Calculated properties

rhombohedral GeBiSbTe4 (#160), V_Sb (q = 0) center, 28-atom cell, chemical potentials of the pure elements | PET-MAD-S 1.6 (machine-learned potential) (remark: doubtful: it includes the strain energy of another functional's geometry) | formation energy E_f 0.77 eV
orthorhombic MoWNb (010) surface (#42), slab thickness = 4.5 Å | PBEsol | DOS near EF (about ±0.2 eV) 1.039 states/eV per atom
trigonal Zn6SSe5 (#156), Zn_i (q = 0) center, periodic cell with 48 atoms | r2SCAN | largest atomic spin magnetic moment 0.000 Bohr magnetons
monoclinic GeP (C2/m), sheet, 2 layers | rev-vdW-DF2 | conduction band minimum below the vacuum level 4.40 eV